Calculated properties

Ti2MgO4 spinel (Fd-3m) ((001)-plane biaxial strain: -2.4%, cell clamped out of plane) was studied in GGA-PBE, where its DOS near E_F (about ±0.4 eV) equals 0.544 states/eV per atom, its strain-induced change in total energy equals 14.44 meV atom⁻¹ and its mean biaxial stress (tension positive) equals -9.467 GPa.